Relaxed structures from a DFT study of the reaction Ta-N-H* + Si2Cl6 → Ta-N-Si(SiCl3)Cl2* + HCl (next cycle's ligand exchange; following N-H* + TaCl5 → N-TaCl4* + HCl and then N-TaCl4* + NH3 → N-TaCl3(NH2)* + HCl and then N-TaCl3(NH2)* + NH3 → N-TaCl2(NH2)2* + HCl and then N-TaCl2(NH2)2* + NH3 → N-TaCl(NH2)3* + HCl and then N-TaCl(NH2)3* + NH3 → N-Ta(NH2)4* + HCl; the grafted Ta is bonded to one NH of the surface; SiCl3 = trichlorosilyl) on β-Si3N4(0001) with 6.0 NH2 and 6.0 NH per nm²

They can include metastable forms, forms that only their symmetry keeps from distorting, and reference structures, such as a clean host or a free molecule. Many lattices were held, and may come from another functional. Learned potentials proposed many of the starting structures, and made any amorphous part.

A slab (6 Cl, 52 H, 73 N, 47 Si and 1 Ta atoms), relaxed in r2SCAN+rVV10 with the first 60 atoms held:
179
Lattice="13.1581 0 0 -6.5791 11.3953 0 0 0 27.5" pbc="T T F"
H 10.907 0.976 6
H 6.859 1.361 6
H 1.971 1.461 6
H 4.328 4.775 6
H 0.28 5.159 6
H 8.55 5.26 6
H -2.251 8.573 6
H 6.859 8.958 6
H 1.971 9.058 6
H 4.546 1.866 6.36
H -0.657 2.727 6.36
H 9.268 3.005 6.359
H -2.033 5.664 6.36
H 5.922 6.525 6.36
H 2.69 6.803 6.359
H 4.546 9.463 6.36
H -0.657 10.323 6.36
H -3.89 10.602 6.359
N 8.772 0 7.197
Si 10.487 0.212 7.197
Si 7.731 1.378 7.197
Si 1.52 2.207 7.197
N -0.203 2.392 7.197
N 4.609 2.426 7.197
N 8.752 2.779 7.197
N 2.193 3.798 7.197
Si 3.908 4.011 7.197
Si 1.152 5.177 7.197
Si 8.099 6.006 7.197
N -1.97 6.225 7.197
N 6.376 6.19 7.197
N 2.173 6.577 7.197
N -4.386 7.597 7.197
Si -2.672 7.809 7.197
Si 7.731 8.975 7.197
Si 1.52 9.804 7.197
N -0.203 9.989 7.197
N 4.609 10.023 7.197
N -4.406 10.375 7.197
N 4.386 0 8.649
N 10.985 1.02 8.649
N 1.97 1.372 8.649
N 6.782 1.406 8.649
Si 5.059 1.591 8.649
Si -1.152 2.42 8.649
Si 9.251 3.586 8.649
N -2.193 3.798 8.649
N 4.406 4.818 8.649
N 0.203 5.205 8.649
N 8.549 5.171 8.649
Si -1.52 5.39 8.649
Si 5.427 6.218 8.649
Si 2.672 7.384 8.649
N 4.386 7.597 8.649
N -2.173 8.617 8.649
N 1.97 8.969 8.649
N 6.782 9.003 8.649
Si 5.059 9.188 8.649
Si -1.152 10.017 8.649
Si -3.908 11.183 8.649
N 8.771 -0.001 10.136
Si 10.493 0.202 10.104
Si 7.737 1.392 10.104
Si 1.506 2.208 10.103
N -0.219 2.392 10.094
N 4.62 2.413 10.096
N 8.76 2.792 10.096
N 2.193 3.799 10.127
Si 3.914 3.998 10.1
Si 1.157 5.187 10.102
Si 8.088 6.006 10.103
N -1.961 6.213 10.094
N 6.363 6.19 10.092
N 2.182 6.588 10.092
N -4.385 7.597 10.13
Si -2.665 7.798 10.103
Si 7.739 8.987 10.102
Si 1.504 9.806 10.097
N -0.22 9.99 10.093
N 4.614 10.009 10.094
N -4.4 10.391 10.096
Si 2.674 7.398 11.546
N 4.381 0.003 11.648
N 10.991 1.004 11.557
N 1.951 1.379 11.557
N 6.796 1.419 11.562
Si 5.075 1.589 11.56
Si -1.161 2.411 11.557
Si 9.25 3.603 11.558
N -2.19 3.801 11.645
N 4.413 4.803 11.55
N 0.216 5.226 11.558
N 8.534 5.175 11.555
Si -1.506 5.39 11.559
Si 5.424 6.203 11.554
N 4.389 7.593 11.65
N -2.168 8.602 11.557
N 1.948 8.968 11.551
N 6.795 9.015 11.554
Si 5.078 9.181 11.551
Si -1.171 10.009 11.551
Si -3.918 11.201 11.56
N -0.153 2.43 12.936
N 4.573 2.453 12.946
N 8.766 2.719 12.937
N 6.431 6.22 12.932
N -2.016 6.257 12.938
N 2.19 6.52 12.942
N -0.156 10.041 12.925
N 4.549 10.05 12.921
N -4.416 10.327 12.942
Si 10.486 0.236 13.027
Si 7.728 1.369 13.025
Si 1.54 2.212 13.023
Si 3.904 4.024 13.013
Si 1.141 5.152 13.021
Si 8.127 6.006 13.024
Si -2.683 7.829 13.025
Si 7.718 8.96 13.023
Si 1.534 9.829 12.994
N 8.778 0 13.195
N 2.2 3.802 13.164
N -4.389 7.602 13.179
H 4.145 1.825 13.629
H 9.515 2.682 13.632
H -0.494 3.101 13.627
H -2.43 5.626 13.628
H 3.001 6.371 13.55
H 6.083 6.879 13.628
H -3.666 10.293 13.633
H -0.506 10.715 13.606
H 4.275 9.425 13.67
H 1.707 7.872 14.104
N 10.937 1.113 14.436
N 2.111 1.396 14.43
N 4.337 4.955 14.403
N 0.159 5.1 14.434
N 8.698 5.181 14.424
N -2.234 8.729 14.43
N 1.891 8.858 14.4
N 6.698 8.914 14.428
N 6.744 1.312 14.453
H 11.917 1.353 14.514
H 5.328 5.124 14.533
H 1.795 0.452 14.6
H 6.088 2.077 14.563
H 8.378 4.232 14.565
H -0.518 5.84 14.565
H -1.246 8.878 14.588
H 6.182 9.768 14.61
H 10.62 0.642 15.279
H 7.319 1.223 15.286
H 2.095 1.949 15.278
H 3.939 4.611 15.273
H 0.67 4.921 15.291
H 8.602 5.717 15.279
H -2.693 8.427 15.28
H 7.178 8.638 15.28
H 3.715 6.898 15.622
H 4.68 8.213 15.693
H -0.078 10.693 15.92
N 3.986 7.68 16.229
Ta 2.056 9.11 16.306
N 0.512 10.27 16.633
N 3.432 10.429 16.873
Cl 6.478 5.78 17.152
H 3.168 11.338 17.234
H 4.34 10.164 17.253
N 1.421 7.605 17.4
H 0.209 10.587 17.548
Cl 3.468 5.143 17.581
H 1.914 6.744 17.626
Si 4.841 6.975 17.645
Cl 6.169 8.816 17.771
H 0.515 7.62 17.851
Si 4.324 7.383 19.911
Cl 3.749 9.322 20.241
Cl 2.849 6.234 20.734
Cl 6.038 7.014 20.956

A slab (6 Cl, 52 H, 73 N, 47 Si and 1 Ta atoms), relaxed in r2SCAN+rVV10 with the first 60 atoms held:
179
Lattice="13.1581 0 0 -6.5791 11.3953 0 0 0 27.5" pbc="T T F"
H 10.907 0.976 6
H 6.859 1.361 6
H 1.971 1.461 6
H 4.328 4.775 6
H 0.28 5.159 6
H 8.55 5.26 6
H -2.251 8.573 6
H 6.859 8.958 6
H 1.971 9.058 6
H 4.546 1.866 6.36
H -0.657 2.727 6.36
H 9.268 3.005 6.359
H -2.033 5.664 6.36
H 5.922 6.525 6.36
H 2.69 6.803 6.359
H 4.546 9.463 6.36
H -0.657 10.323 6.36
H -3.89 10.602 6.359
N 8.772 0 7.197
Si 10.487 0.212 7.197
Si 7.731 1.378 7.197
Si 1.52 2.207 7.197
N -0.203 2.392 7.197
N 4.609 2.426 7.197
N 8.752 2.779 7.197
N 2.193 3.798 7.197
Si 3.908 4.011 7.197
Si 1.152 5.177 7.197
Si 8.099 6.006 7.197
N -1.97 6.225 7.197
N 6.376 6.19 7.197
N 2.173 6.577 7.197
N -4.386 7.597 7.197
Si -2.672 7.809 7.197
Si 7.731 8.975 7.197
Si 1.52 9.804 7.197
N -0.203 9.989 7.197
N 4.609 10.023 7.197
N -4.406 10.375 7.197
N 4.386 0 8.649
N 10.985 1.02 8.649
N 1.97 1.372 8.649
N 6.782 1.406 8.649
Si 5.059 1.591 8.649
Si -1.152 2.42 8.649
Si 9.251 3.586 8.649
N -2.193 3.798 8.649
N 4.406 4.818 8.649
N 0.203 5.205 8.649
N 8.549 5.171 8.649
Si -1.52 5.39 8.649
Si 5.427 6.218 8.649
Si 2.672 7.384 8.649
N 4.386 7.597 8.649
N -2.173 8.617 8.649
N 1.97 8.969 8.649
N 6.782 9.003 8.649
Si 5.059 9.188 8.649
Si -1.152 10.017 8.649
Si -3.908 11.183 8.649
Si 10.492 0.202 10.102
Si 7.737 1.386 10.102
Si 1.504 2.206 10.104
N -0.222 2.392 10.097
N 4.618 2.411 10.095
N 8.759 2.789 10.095
N 2.191 3.797 10.127
Si 3.912 3.996 10.097
Si 1.158 5.188 10.103
Si 8.088 6.012 10.1
N -1.961 6.213 10.095
N 6.363 6.192 10.092
N 2.181 6.591 10.094
N -4.384 7.6 10.128
Si -2.664 7.799 10.103
Si 7.74 8.989 10.102
Si 1.504 9.803 10.102
N -0.22 9.985 10.096
N 4.618 10.011 10.095
N -4.399 10.391 10.096
N 2.193 11.391 10.131
Si 9.245 3.609 11.548
N 4.408 4.805 11.544
Si 2.673 7.402 11.549
N 10.979 1.009 11.555
N 1.948 1.375 11.557
N 6.797 1.404 11.553
Si 5.079 1.582 11.556
Si -1.166 2.41 11.559
N 0.215 5.226 11.558
N 8.541 5.186 11.552
Si -1.506 5.39 11.558
Si 5.419 6.205 11.55
N -2.168 8.598 11.559
N 1.948 8.971 11.561
N 6.797 9.012 11.555
Si 5.081 9.187 11.552
Si -1.167 10.004 11.557
Si -3.917 11.198 11.561
N -2.196 11.393 11.649
N -2.194 3.802 11.651
N 4.39 7.599 11.653
N -0.157 2.428 12.942
N 4.575 2.452 12.933
N 8.716 2.741 12.92
N 6.425 6.213 12.929
N -2.017 6.255 12.941
N 2.196 6.515 12.942
N -0.16 10.022 12.941
N 4.569 10.071 12.922
N -4.416 10.324 12.944
Si 10.466 0.236 13.024
Si 7.706 1.37 13.033
Si 1.541 2.208 13.023
Si 3.901 4.015 13.002
Si 1.144 5.154 13.02
Si 8.118 6.008 13.019
Si -2.685 7.827 13.026
Si 7.717 8.958 13.026
Si 1.532 9.821 13.017
N 8.765 0.007 13.187
N 2.197 3.798 13.157
N 8.77 7.597 13.181
H 3.013 6.356 13.539
H 4.173 1.824 13.631
H -0.476 3.128 13.615
H -2.393 5.618 13.643
H 6.078 6.872 13.626
H -3.667 10.294 13.637
H -0.51 10.695 13.624
H 9.259 2.998 13.734
H 4.297 9.445 13.673
H 1.829 7.89 14.164
N 6.75 1.306 14.448
N 2.11 1.397 14.432
N 4.338 4.93 14.397
N 0.164 5.094 14.437
N 8.638 5.171 14.448
N -2.24 8.725 14.432
N 1.971 8.887 14.42
N 6.7 8.898 14.43
N 11.001 0.951 14.506
H 11.945 1.324 14.465
H 5.33 5.091 14.527
H 1.797 0.453 14.608
H -0.484 5.856 14.587
H -1.252 8.891 14.573
H 6.166 9.736 14.627
H 6.085 2.028 14.679
H 8.099 4.348 14.688
H 10.396 1.636 14.941
H 7.142 0.831 15.252
H 2.107 1.953 15.278
H 3.938 4.568 15.261
H 0.687 4.898 15.284
H 8.648 5.784 15.257
H -2.689 8.418 15.286
H 7.17 8.603 15.281
H 3.728 6.739 15.523
H 4.774 7.996 15.64
H 4.146 11.079 15.99
N 4.034 7.496 16.144
Ta 2.342 9.212 16.305
H -0.076 10.377 16.601
N 3.841 10.376 16.685
N 0.918 10.527 16.74
Cl 6.28 5.34 17.22
H 4.523 10.272 17.432
H 1.058 11.294 17.386
Cl 3.187 5.045 17.472
N 1.633 7.861 17.544
Si 4.77 6.737 17.59
H 1.922 6.888 17.616
Cl 6.288 8.4 17.758
H 0.89 8.064 18.198
Si 4.181 7.235 19.818
Cl 3.85 9.244 20.094
Cl 2.539 6.295 20.591
Cl 5.776 6.68 20.966

A slab (6 Cl, 52 H, 73 N, 47 Si and 1 Ta atoms), relaxed in r2SCAN+rVV10 with the first 60 atoms held:
179
Lattice="13.1581 0 0 -6.5791 11.3953 0 0 0 27.5" pbc="T T F"
H 10.907 0.976 6
H 6.859 1.361 6
H 1.971 1.461 6
H 4.328 4.775 6
H 0.28 5.159 6
H 8.55 5.26 6
H -2.251 8.573 6
H 6.859 8.958 6
H 1.971 9.058 6
H 4.546 1.866 6.36
H -0.657 2.727 6.36
H 9.268 3.005 6.359
H -2.033 5.664 6.36
H 5.922 6.525 6.36
H 2.69 6.803 6.359
H 4.546 9.463 6.36
H -0.657 10.323 6.36
H -3.89 10.602 6.359
N 8.772 0 7.197
Si 10.487 0.212 7.197
Si 7.731 1.378 7.197
Si 1.52 2.207 7.197
N -0.203 2.392 7.197
N 4.609 2.426 7.197
N 8.752 2.779 7.197
N 2.193 3.798 7.197
Si 3.908 4.011 7.197
Si 1.152 5.177 7.197
Si 8.099 6.006 7.197
N -1.97 6.225 7.197
N 6.376 6.19 7.197
N 2.173 6.577 7.197
N -4.386 7.597 7.197
Si -2.672 7.809 7.197
Si 7.731 8.975 7.197
Si 1.52 9.804 7.197
N -0.203 9.989 7.197
N 4.609 10.023 7.197
N -4.406 10.375 7.197
N 4.386 0 8.649
N 10.985 1.02 8.649
N 1.97 1.372 8.649
N 6.782 1.406 8.649
Si 5.059 1.591 8.649
Si -1.152 2.42 8.649
Si 9.251 3.586 8.649
N -2.193 3.798 8.649
N 4.406 4.818 8.649
N 0.203 5.205 8.649
N 8.549 5.171 8.649
Si -1.52 5.39 8.649
Si 5.427 6.218 8.649
Si 2.672 7.384 8.649
N 4.386 7.597 8.649
N -2.173 8.617 8.649
N 1.97 8.969 8.649
N 6.782 9.003 8.649
Si 5.059 9.188 8.649
Si -1.152 10.017 8.649
Si -3.908 11.183 8.649
Si 10.492 0.202 10.102
Si 7.738 1.39 10.103
Si 1.504 2.208 10.103
N -0.22 2.392 10.096
N 4.618 2.412 10.096
N 8.761 2.792 10.095
N 2.193 3.798 10.131
Si 3.914 3.997 10.101
Si 1.159 5.188 10.1
Si 8.086 6.006 10.101
N -1.962 6.212 10.095
N 6.361 6.19 10.093
N 2.183 6.588 10.092
N -4.386 7.597 10.132
Si -2.665 7.797 10.101
Si 7.739 8.988 10.101
Si 1.505 9.805 10.1
N -0.22 9.988 10.094
N 4.617 10.01 10.095
N -4.4 10.391 10.096
N 2.193 11.394 10.129
Si 2.673 7.4 11.548
N 4.384 0.003 11.647
N 10.991 1.001 11.556
N 1.95 1.378 11.558
N 6.798 1.419 11.556
Si 5.082 1.587 11.558
Si -1.164 2.408 11.559
Si 9.244 3.599 11.561
N 10.964 3.798 11.65
N 4.413 4.801 11.554
N 0.216 5.224 11.555
N 8.532 5.176 11.556
Si -1.507 5.385 11.556
Si 5.418 6.204 11.553
N 4.39 7.597 11.646
N -2.172 8.601 11.555
N 1.948 8.968 11.554
N 6.795 9.019 11.557
Si 5.076 9.184 11.553
Si -1.168 10.008 11.552
Si -3.913 11.202 11.558
N -0.155 2.43 12.938
N 4.572 2.455 12.939
N 8.746 2.724 12.942
N 6.425 6.222 12.932
N -2.022 6.252 12.936
N 2.2 6.514 12.936
N -0.165 10.021 12.932
N 4.556 10.05 12.932
N -4.407 10.326 12.943
Si 10.473 0.233 13.024
Si 7.718 1.361 13.032
Si 1.538 2.213 13.021
Si 3.905 4.021 13.018
Si 1.15 5.158 13.013
Si 8.119 6.009 13.017
Si -2.684 7.825 13.017
Si 7.722 8.964 13.018
Si 1.528 9.817 13.009
N 2.2 3.801 13.179
N -4.388 7.602 13.187
N 2.191 11.391 13.169
H 4.169 1.822 13.63
H 9.499 2.673 13.632
H -0.499 3.1 13.628
H -2.434 5.619 13.624
H 2.992 6.404 13.577
H 6.079 6.891 13.619
H 4.204 9.416 13.645
H -3.648 10.284 13.625
H -0.506 10.705 13.609
H 1.788 7.902 14.193
N 10.905 1.125 14.429
N 6.742 1.271 14.436
N 2.098 1.386 14.432
N 4.343 4.94 14.413
N 0.151 5.119 14.416
N 8.675 5.173 14.419
N -2.224 8.722 14.427
N 1.943 8.9 14.419
N 6.714 8.903 14.432
H 11.887 1.343 14.54
H 8.372 4.216 14.541
H -0.511 5.878 14.516
H -1.228 8.869 14.546
H 1.78 0.436 14.573
H 5.323 5.126 14.572
H 6.102 9.697 14.582
H 6.061 1.978 14.661
H 7.083 0.744 15.234
H 10.514 0.718 15.277
H 2.04 1.928 15.284
H 3.864 4.692 15.269
H 0.666 4.987 15.279
H 8.621 5.694 15.284
H -2.651 8.387 15.281
H 7.234 8.695 15.277
H 4.614 8.047 15.688
Ta 2.226 9.187 16.332
H -0.342 10.136 16.272
N 3.987 8.197 16.473
N 0.558 10.315 16.707
Cl -1.983 5.997 16.946
Cl -0.698 2.911 17.048
Cl 8.316 2.858 17.036
N 3.167 10.851 16.992
H 9.254 0.29 17.28
H 4.468 7.916 17.32
H 4.1 10.835 17.381
N 1.468 7.744 17.494
H 0.398 10.894 17.524
H 1.969 6.9 17.734
H 0.616 7.83 18.028
Si -1.733 4.324 18.075
Si 9.344 3.474 18.679
Cl 8.289 4.93 19.633
Cl -0.701 4.823 19.759
Cl 9.614 1.89 19.926

A slab (5 Cl, 51 H, 73 N, 47 Si and 1 Ta atoms), relaxed in r2SCAN+rVV10 with the first 60 atoms held:
177
Lattice="13.1581 0 0 -6.5791 11.3953 0 0 0 27.5" pbc="T T F"
H 10.907 0.976 6
H 6.859 1.361 6
H 1.971 1.461 6
H 4.328 4.775 6
H 0.28 5.159 6
H 8.55 5.26 6
H -2.251 8.573 6
H 6.859 8.958 6
H 1.971 9.058 6
H 4.546 1.866 6.36
H -0.657 2.727 6.36
H 9.268 3.005 6.359
H -2.033 5.664 6.36
H 5.922 6.525 6.36
H 2.69 6.803 6.359
H 4.546 9.463 6.36
H -0.657 10.323 6.36
H -3.89 10.602 6.359
N 8.772 0 7.197
Si 10.487 0.212 7.197
Si 7.731 1.378 7.197
Si 1.52 2.207 7.197
N -0.203 2.392 7.197
N 4.609 2.426 7.197
N 8.752 2.779 7.197
N 2.193 3.798 7.197
Si 3.908 4.011 7.197
Si 1.152 5.177 7.197
Si 8.099 6.006 7.197
N -1.97 6.225 7.197
N 6.376 6.19 7.197
N 2.173 6.577 7.197
N -4.386 7.597 7.197
Si -2.672 7.809 7.197
Si 7.731 8.975 7.197
Si 1.52 9.804 7.197
N -0.203 9.989 7.197
N 4.609 10.023 7.197
N -4.406 10.375 7.197
N 4.386 0 8.649
N 10.985 1.02 8.649
N 1.97 1.372 8.649
N 6.782 1.406 8.649
Si 5.059 1.591 8.649
Si -1.152 2.42 8.649
Si 9.251 3.586 8.649
N -2.193 3.798 8.649
N 4.406 4.818 8.649
N 0.203 5.205 8.649
N 8.549 5.171 8.649
Si -1.52 5.39 8.649
Si 5.427 6.218 8.649
Si 2.672 7.384 8.649
N 4.386 7.597 8.649
N -2.173 8.617 8.649
N 1.97 8.969 8.649
N 6.782 9.003 8.649
Si 5.059 9.188 8.649
Si -1.152 10.017 8.649
Si -3.908 11.183 8.649
N 8.771 -0.001 10.131
Si 10.492 0.203 10.102
Si 7.737 1.391 10.103
Si 1.505 2.208 10.103
N -0.219 2.392 10.095
N 4.618 2.413 10.096
N 8.76 2.792 10.095
N 2.192 3.799 10.13
Si 3.913 3.998 10.102
Si 1.158 5.187 10.102
Si 8.086 6.006 10.103
N -1.962 6.211 10.094
N 6.361 6.191 10.095
N 2.182 6.589 10.094
N -4.385 7.597 10.129
Si -2.665 7.797 10.1
Si 7.74 8.987 10.098
Si 1.505 9.805 10.097
N -0.22 9.988 10.094
N 4.615 10.01 10.094
N -4.399 10.391 10.096
N 6.794 9.015 11.549
N 4.385 0.003 11.648
N 10.989 1.004 11.555
N 1.952 1.379 11.557
N 6.797 1.42 11.557
Si 5.078 1.59 11.56
Si -1.162 2.408 11.559
Si 9.244 3.6 11.559
N 10.964 3.797 11.647
N 4.409 4.804 11.554
N 0.214 5.224 11.557
N 8.531 5.174 11.556
Si -1.508 5.383 11.555
Si 5.42 6.204 11.556
Si 2.672 7.398 11.551
N -2.169 8.6 11.554
N 1.952 8.969 11.552
Si 5.076 9.185 11.552
Si -1.168 10.007 11.553
Si -3.913 11.202 11.558
N 4.389 7.597 11.653
N -0.155 2.422 12.939
N 4.573 2.458 12.942
N 8.746 2.729 12.943
N -2.024 6.248 12.933
N 6.425 6.214 12.937
N 2.188 6.521 12.945
N -0.159 10.025 12.932
N 4.565 10.06 12.928
N -4.409 10.323 12.939
Si 10.478 0.24 13.025
Si 7.718 1.368 13.028
Si 1.54 2.211 13.023
Si 3.902 4.025 13.02
Si 1.14 5.157 13.021
Si 8.119 6.003 13.023
Si -2.687 7.821 13.014
Si 7.723 8.959 13.007
Si 1.533 9.828 12.997
N 8.773 0.003 13.173
N 2.197 3.802 13.175
N 8.768 7.598 13.175
H 4.165 1.826 13.632
H 9.498 2.683 13.633
H -0.5 3.086 13.633
H -2.444 5.617 13.618
H 2.984 6.397 13.58
H 6.075 6.869 13.635
H -3.659 10.287 13.632
H -0.498 10.714 13.605
H 4.258 9.433 13.664
H 1.77 7.904 14.177
N 10.898 1.128 14.435
N 6.727 1.266 14.431
N 2.111 1.387 14.428
N 4.325 4.95 14.417
N 0.144 5.107 14.427
N 8.687 5.185 14.431
N -2.215 8.71 14.422
N 1.936 8.902 14.415
N 6.72 8.904 14.428
H -0.536 5.851 14.525
H -1.214 8.821 14.524
H 1.79 0.44 14.581
H 11.876 1.337 14.578
H 6.078 2.01 14.639
H 8.378 4.234 14.58
H 5.303 5.143 14.59
H 6.202 9.756 14.616
H 7.293 8.664 15.232
H 10.467 0.753 15.278
H 7.168 0.884 15.258
H 2.053 1.928 15.281
H 3.851 4.682 15.27
H 0.662 4.99 15.29
H 8.619 5.729 15.283
H -2.626 8.353 15.277
H 4.567 8.281 15.538
H -0.389 10.066 16.011
Ta 2.165 9.183 16.32
N 4.155 8.456 16.457
N 0.383 10.038 16.668
Cl 13.082 0.096 17.094
N 2.939 10.898 17.051
Cl 6.365 6.395 17.193
H 8.962 0.292 17.351
N 1.647 7.561 17.351
Cl -4.341 9.175 17.431
H 3.892 10.999 17.373
H 0.084 10.478 17.531
Si 5.284 8.104 17.64
H 2.312 6.896 17.718
H 0.751 7.463 17.807
Si 6.947 9.739 18.078
Cl 4.385 7.825 19.459
Cl 7.106 10.183 20.062

A slab (5 Cl, 51 H, 73 N, 47 Si and 1 Ta atoms), relaxed in r2SCAN+rVV10 with the first 60 atoms held:
177
Lattice="13.1581 0 0 -6.5791 11.3953 0 0 0 27.5" pbc="T T F"
H 10.907 0.976 6
H 6.859 1.361 6
H 1.971 1.461 6
H 4.328 4.775 6
H 0.28 5.159 6
H 8.55 5.26 6
H -2.251 8.573 6
H 6.859 8.958 6
H 1.971 9.058 6
H 4.546 1.866 6.36
H -0.657 2.727 6.36
H 9.268 3.005 6.359
H -2.033 5.664 6.36
H 5.922 6.525 6.36
H 2.69 6.803 6.359
H 4.546 9.463 6.36
H -0.657 10.323 6.36
H -3.89 10.602 6.359
N 8.772 0 7.197
Si 10.487 0.212 7.197
Si 7.731 1.378 7.197
Si 1.52 2.207 7.197
N -0.203 2.392 7.197
N 4.609 2.426 7.197
N 8.752 2.779 7.197
N 2.193 3.798 7.197
Si 3.908 4.011 7.197
Si 1.152 5.177 7.197
Si 8.099 6.006 7.197
N -1.97 6.225 7.197
N 6.376 6.19 7.197
N 2.173 6.577 7.197
N -4.386 7.597 7.197
Si -2.672 7.809 7.197
Si 7.731 8.975 7.197
Si 1.52 9.804 7.197
N -0.203 9.989 7.197
N 4.609 10.023 7.197
N -4.406 10.375 7.197
N 4.386 0 8.649
N 10.985 1.02 8.649
N 1.97 1.372 8.649
N 6.782 1.406 8.649
Si 5.059 1.591 8.649
Si -1.152 2.42 8.649
Si 9.251 3.586 8.649
N -2.193 3.798 8.649
N 4.406 4.818 8.649
N 0.203 5.205 8.649
N 8.549 5.171 8.649
Si -1.52 5.39 8.649
Si 5.427 6.218 8.649
Si 2.672 7.384 8.649
N 4.386 7.597 8.649
N -2.173 8.617 8.649
N 1.97 8.969 8.649
N 6.782 9.003 8.649
Si 5.059 9.188 8.649
Si -1.152 10.017 8.649
Si -3.908 11.183 8.649
N 8.771 -0.001 10.13
Si 10.492 0.202 10.103
Si 7.738 1.392 10.103
Si 1.505 2.207 10.103
N -0.219 2.391 10.095
N 4.618 2.414 10.095
N 8.76 2.792 10.095
N 2.192 3.799 10.131
Si 3.913 3.998 10.101
Si 1.157 5.188 10.102
Si 8.086 6.006 10.102
N -1.962 6.212 10.093
N 6.361 6.191 10.095
N 2.182 6.589 10.094
N -4.385 7.598 10.13
Si -2.664 7.797 10.101
Si 7.739 8.988 10.1
Si 1.505 9.805 10.098
N -0.219 9.988 10.093
N 4.615 10.009 10.095
N -4.399 10.391 10.096
N 4.387 0.004 11.647
N 10.99 1.002 11.555
N 1.952 1.378 11.557
N 6.797 1.421 11.556
Si 5.079 1.591 11.559
Si -1.163 2.407 11.558
Si 9.244 3.602 11.558
N 10.964 3.797 11.646
N 4.409 4.804 11.553
N 0.214 5.224 11.557
N 8.531 5.175 11.555
Si -1.508 5.383 11.555
Si 5.42 6.205 11.557
Si 2.671 7.397 11.552
N -2.168 8.6 11.554
N 1.952 8.969 11.553
N 6.794 9.016 11.554
Si 5.075 9.184 11.552
Si -1.167 10.007 11.552
Si -3.911 11.202 11.557
N 4.388 7.596 11.653
N -0.157 2.419 12.938
N 4.57 2.458 12.941
N 8.749 2.729 12.94
N -2.025 6.248 12.933
N 6.426 6.219 12.938
N 2.186 6.521 12.947
N -0.158 10.028 12.931
N 4.56 10.056 12.93
N -4.401 10.322 12.938
Si 10.48 0.24 13.027
Si 7.721 1.369 13.026
Si 1.536 2.21 13.022
Si 3.897 4.024 13.016
Si 1.138 5.157 13.021
Si 8.122 6.004 13.024
Si -2.686 7.821 13.014
Si 7.725 8.961 13.012
Si 1.535 9.829 12.997
N 8.774 0.004 13.174
N 2.193 3.801 13.175
N 8.769 7.599 13.179
H 4.159 1.825 13.629
H 9.502 2.685 13.63
H -0.508 3.075 13.637
H -2.449 5.616 13.616
H 2.983 6.396 13.579
H 6.08 6.878 13.634
H -3.65 10.286 13.628
H -0.494 10.725 13.598
H 4.247 9.429 13.665
H 1.775 7.913 14.208
N 10.899 1.123 14.438
N 6.725 1.272 14.427
N 2.103 1.386 14.431
N 4.324 4.954 14.41
N 0.142 5.105 14.428
N 8.692 5.179 14.424
N -2.206 8.712 14.419
N 1.938 8.914 14.427
N 6.728 8.933 14.44
H -0.539 5.846 14.531
H -1.202 8.826 14.502
H 1.78 0.439 14.582
H 11.875 1.318 14.611
H 6.075 2.018 14.626
H 8.38 4.229 14.573
H 5.305 5.144 14.566
H 6.161 9.767 14.558
H 10.424 0.782 15.271
H 7.173 0.908 15.259
H 2.044 1.931 15.281
H 3.864 4.676 15.267
H 0.654 4.968 15.291
H 8.648 5.72 15.278
H -2.591 8.339 15.279
H 7.321 8.82 15.257
H 4.596 8.335 15.701
H -0.436 10.106 15.927
Ta 2.131 9.291 16.321
N 4.162 8.707 16.547
N 0.299 10.045 16.623
N 2.799 11.088 16.97
Cl 6.237 5.459 17.248
Cl 8.677 7.689 17.173
H 8.756 0.433 17.267
H 3.73 11.269 17.325
N 1.702 7.694 17.426
H -0.043 10.457 17.484
Cl 6.391 10.662 17.619
H 2.407 7.101 17.84
H 0.797 7.535 17.846
Si 5.267 8.92 17.782
Si 6.878 7.225 18.066
Cl 4.312 9.027 19.592
Cl 7.28 6.898 20.036
